Calculated properties

According to HSE06 with independent particles, at long wavelengths, the magnesium palladium oxide MgPdO3 in C2/m, monoclinic has a long-wave birefringence by independent particles on HSE06's bands of 0.280 and a long-wave refractive index by independent particles on HSE06's bands of 2.34.
At the HSE06 with independent particles, at long wavelengths level, BaCrTeO6 in C2, monoclinic shows a long-wave birefringence by independent particles on HSE06's bands of 0.115 and a long-wave refractive index by independent particles on HSE06's bands of 1.92.
According to HSE06 with independent particles, at long wavelengths, the magnesium ruthenium oxide MgRu2O8 in P1, triclinic has a long-wave birefringence by independent particles on HSE06's bands of 1.201 and a long-wave refractive index by independent particles on HSE06's bands of 2.79.